DFT results

compound, symmetry, theory, per-atom electron population of the occupied Bi(6s) states, occupied Bi 6s band center relative to the Fermi level [eV], per-atom electron population of the occupied Bi(6p) states, occupied Bi 6p band center relative to the Fermi level [eV], per-atom electron population of the occupied Co(3d) states, occupied Co 3d band center relative to the Fermi level [eV]
tetragonal CoBiSbO6, P42nm, r2SCAN+U, 1.0, -9.87, 1.1, -5.08, 7.1, -2.44